DFT results

At the r²SCAN level, TiPdGe (P6̄2m, no. 189) shows a formation enthalpy of -0.70 eV/atom.

At the r²SCAN level, rock-salt CdS (Fm-3m) shows a formation enthalpy of -0.73 eV/atom. When CdS (greenockite, P63mc) is measured, the formation enthalpy is -0.839 eV/atom (298.15 K).

At the r2SCAN+U level, CaCo₃(P₂O₇)₂ (P2₁/c, no. 14) shows a formation enthalpy of -2.38 eV/atom.

According to PBE, potassium hexafluoromanganate (Fm3̄m, no. 225) has a formation enthalpy of -2.71 eV/atom.